DFT results

crystal	space group	functional	result
La2MgGeO6	R-3, no. 148	r²SCAN	Mg quadrupolar coupling constant CQ (absolute value) 1.33 MHz; highest Mg NQR frequency 0.398 MHz; principal component of the electric field gradient at the germanium site 0.38 ×10²¹ V/m²; electric field gradient asymmetry η at the germanium nucleus 0.00; Ge quadrupolar coupling constant CQ (absolute value) 1.82 MHz; highest Ge NQR frequency 0.303 MHz
Na2BiAsSe4	P2/m, no. 10	r2SCAN+rVV10	As quadrupolar coupling constant CQ (absolute value) 8.12 MHz; highest As NQR frequency 4.06 MHz
Hf2ZrCo	Pnma, no. 62	r²SCAN	Zr quadrupolar coupling constant CQ (absolute value) 20.4 MHz; highest Zr NQR frequency 5.55 MHz; principal component of the electric field gradient at the cobalt site 8.85 ×10²¹ V/m²; electric field gradient asymmetry η at the cobalt nucleus 0.35; Co quadrupolar coupling constant CQ (absolute value) 89.9 MHz; highest Co NQR frequency 19.0 MHz
CaMnAs2	P4/nmm, no. 129	r²SCAN	Mn quadrupolar coupling constant CQ (absolute value) 14.9 MHz; highest Mn NQR frequency 4.46 MHz
CaNbF6	C2, no. 5	r²SCAN	Nb quadrupolar coupling constant CQ (absolute value) 93.7 MHz; highest Nb NQR frequency 15.6 MHz
Ta2Co2Rh	P4/mbm, no. 127	r²SCAN	Co quadrupolar coupling constant CQ (absolute value) 78.7 MHz; highest Co NQR frequency 16.8 MHz; principal component of the electric field gradient at the rhodium site 5.92 ×10²¹ V/m²; electric field gradient asymmetry η at the rhodium nucleus 0.00
HfGeSe	P4/nmm	r²SCAN	Ge quadrupolar coupling constant CQ (absolute value) 68.5 MHz; highest Ge NQR frequency 11.4 MHz; principal component of the electric field gradient at the selenium site -3.57 ×10²¹ V/m²; electric field gradient asymmetry η at the selenium nucleus 0.00
YNi3AlB	P6/mmm	r²SCAN	Al quadrupolar coupling constant CQ (absolute value) 7.98 MHz; highest Al NQR frequency 2.39 MHz; principal component of the electric field gradient at the boron site -0.06 ×10²¹ V/m²; electric field gradient asymmetry η at the boron nucleus 0.00; B quadrupolar coupling constant CQ (absolute value) 0.054 MHz; highest B NQR frequency 0.027 MHz